DFT results

MACE-MPA-0 (machine-learned potential) run on cubic BaCl2 in Fm-3m, +0.5% uniaxial strain along [001] finished: ΔE vs. the undeformed cell = 0.104 meV atom⁻¹, uniaxial stress (+ tensile, − compressive) = 0.193 GPa
MACE-MPA-0+D3(BJ) (machine-learned potential) run on InGa3TeSe3 in P3m1, trigonal, +2.4% shear strain between [1-100] and [11-20] finished: ΔE vs. the undeformed cell = 1.176 meV atom⁻¹, stress in shear = 0.582 GPa
PET-OMat-S+D3(BJ) (machine-learned potential) run on Pb2ZrTiO6 in Imm2, +1.5% shear strain between [010] and [001] finished: ΔE vs. the undeformed cell = 0.298 meV atom⁻¹, stress in shear = 0.560 GPa
PET-OMAD-S (machine-learned potential) run on Mg2ZnO3 in P-3m1, trigonal, -1% uniaxial strain along [0001] finished: ΔE vs. the undeformed cell = 0.931 meV atom⁻¹, uniaxial stress (+ tensile, − compressive) = -3.080 GPa
rigid-ion Morse (force field) run on GeSi2O6 in C222, orthorhombic, +1.6% uniaxial strain along [001], other dimensions held finished: ΔE vs. the undeformed cell = 2.114 meV atom⁻¹, uniaxial stress (+ tensile, − compressive) = 2.838 GPa
PET-MAD-S 1.6 (machine-learned potential) run on ScNaF4 in R-3m, rhombohedral, +1.6% uniaxial strain along [0001] finished: ΔE vs. the undeformed cell = 0.747 meV atom⁻¹, uniaxial stress (+ tensile, − compressive) = 1.225 GPa
SevenNet-0 (machine-learned potential) run on BaCuRuAs2 in I-4m2, tetragonal, +3% uniaxial strain along [001] finished: ΔE vs. the undeformed cell = 1.718 meV atom⁻¹, uniaxial stress (+ tensile, − compressive) = 0.892 GPa
PET-OMAD-S (machine-learned potential) run on 4H-SiC in P63mc, hexagonal, +3.6% biaxial strain in the (0001) plane finished: ΔE vs. the undeformed cell = 44.55 meV atom⁻¹, mean biaxial stress (tension positive) = 17.81 GPa
PET-OMat-S (machine-learned potential) run on ScTaC2 in P63/mmc, hexagonal, -1% biaxial strain in the (11-20) plane finished: ΔE vs. the undeformed cell = 3.166 meV atom⁻¹, mean biaxial stress (tension positive) = -4.358 GPa
HSE06 run on Sn3Pb3Si2 in P3m1, trigonal, +2% uniaxial strain along [1-100], other dimensions held (remark: doubtful: it includes the strain energy of another functional's geometry) finished: ΔE vs. the undeformed cell = 2.454 meV atom⁻¹
SevenNet-l3i5 (machine-learned potential) run on MgCdZnO3 in Cm, +1.5% shear strain between [010] and [001] finished: ΔE vs. the undeformed cell = 0.503 meV atom⁻¹, stress in shear = 0.779 GPa
PBEsol run on BaSrHfZrO6 in P4/nmm, tetragonal, +1.5% shear strain between [001] and [110] finished: ΔE vs. the undeformed cell = 0.824 meV atom⁻¹, stress in shear = 1.225 GPa
r2SCAN+D3(BJ) run on vacancy-ordered double perovskite Cs2SnCl6, +0.8% uniaxial strain along [001] finished: ΔE vs. the undeformed cell = 0.040 meV atom⁻¹, uniaxial stress (+ tensile, − compressive) = 0.123 GPa
PBEsol run on Mg3CTe in Pm-3m, cubic, -2.4% biaxial strain in the (001) plane finished: ΔE vs. the undeformed cell = 10.13 meV atom⁻¹, mean biaxial stress (tension positive) = -3.950 GPa
PET-OMAD-S (machine-learned potential) run on GaB4N3P2 in R3m, rhombohedral, +3% biaxial strain in the (0001) plane, other dimensions held finished: ΔE vs. the undeformed cell = 22.87 meV atom⁻¹, mean biaxial stress (tension positive) = 12.46 GPa
MEAM (force field) run on Si3C2 in Cm, monoclinic, -1.6% uniaxial strain along [010] (remark: doubtful: it relaxed to a cell whose proportions differ from the given one's by over 8%) finished: ΔE vs. the undeformed cell = -31.19 meV atom⁻¹, uniaxial stress (+ tensile, − compressive) = 3.595 GPa
PBE+D3(BJ) run on HfPtS4 in P2/m, monoclinic, +0.75% biaxial strain in the (100) plane finished: ΔE vs. the undeformed cell = 0.891 meV atom⁻¹, mean biaxial stress (tension positive) = 1.080 GPa
PBE run on Mg3CdZn4O8 in Pm, +3% biaxial strain in the (001) plane finished: ΔE vs. the undeformed cell = 11.78 meV atom⁻¹, mean biaxial stress (tension positive) = 4.702 GPa
GFN1-xTB (tight binding) run on Ga7N2P5 in R3m, rhombohedral, +1.5% biaxial strain in the (0001) plane finished: ΔE vs. the undeformed cell = 4.266 meV atom⁻¹, mean biaxial stress (tension positive) = 2.228 GPa
SevenNet-l3i5 (machine-learned potential) run on TiTaNbC3 in Pm, monoclinic, +4.5% shear strain between [001] and [100] finished: ΔE vs. the undeformed cell = 15.12 meV atom⁻¹, stress in shear = 9.730 GPa
rev-vdW-DF2 run on ordered Sn0.5Ge0.5Se in Pmn21, orthorhombic, -2.25% biaxial strain in the (010) plane finished: ΔE vs. the undeformed cell = 7.636 meV atom⁻¹, mean biaxial stress (tension positive) = -2.165 GPa
Tersoff (force field) run on ordered Ge0.625Si0.375 in P3m1, trigonal, -0.5% uniaxial strain along [11-20] finished: ΔE vs. the undeformed cell = 0.244 meV atom⁻¹, uniaxial stress (+ tensile, − compressive) = -0.724 GPa
r²SCAN run on ordered Hf0.25Ti0.75O2 in P2, monoclinic, +3% biaxial strain in the (001) plane (remark: doubtful) finished: ΔE vs. the undeformed cell = 19.43 meV atom⁻¹
PET-OMat-S (machine-learned potential) run on CuZnO2 in P-4m2, +3% biaxial strain in the (001) plane finished: ΔE vs. the undeformed cell = 3.308 meV atom⁻¹, mean biaxial stress (tension positive) = 1.515 GPa
PBE run on ordered Si1.5Ge1.5N4 in Pm, monoclinic, +1% biaxial strain in the (001) plane (remark: doubtful) finished: ΔE vs. the undeformed cell = 2.667 meV atom⁻¹
PBE run on Cd2Zn6SeS5Te2 in Cmm2, -1% biaxial strain in the (001) plane finished: ΔE vs. the undeformed cell = 1.193 meV atom⁻¹, mean biaxial stress (tension positive) = -0.692 GPa
r²SCAN run on WO3 in P-421m, tetragonal, +1.2% biaxial strain in the (001) plane finished: ΔE vs. the undeformed cell = 2.001 meV atom⁻¹, mean biaxial stress (tension positive) = 1.747 GPa
optB88-vdW run on Mg2GaVP4 in I-4, tetragonal, +2% biaxial strain in the (100) plane finished: ΔE vs. the undeformed cell = 3.712 meV atom⁻¹, mean biaxial stress (tension positive) = 1.317 GPa
PET-OMat-S (machine-learned potential) run on MnFePd3Ni3 in Pmm2, orthorhombic, +2.4% uniaxial strain along [001] finished: ΔE vs. the undeformed cell = 2.907 meV atom⁻¹, uniaxial stress (+ tensile, − compressive) = 3.018 GPa
MEAM (force field) run on Mn6FeNi7 in P4/mmm, -1.5% biaxial strain in the (001) plane (remark: doubtful: it relaxed to a cell whose proportions differ from the given one's by over 8%) finished: ΔE vs. the undeformed cell = 1.537 meV atom⁻¹, mean biaxial stress (tension positive) = -1.274 GPa
SevenNet-0 (machine-learned potential) run on alpha-Si3N4 in P31c, -2.25% biaxial strain in the (0001) plane, other dimensions held finished: ΔE vs. the undeformed cell = 18.13 meV atom⁻¹, mean biaxial stress (tension positive) = -12.72 GPa
PBE run on WSeTe, sheet, +1% biaxial strain in its plane finished: ΔE vs. the undeformed cell = 2.578 meV atom⁻¹, average in-plane stress (tensile positive) = 1.182 N/m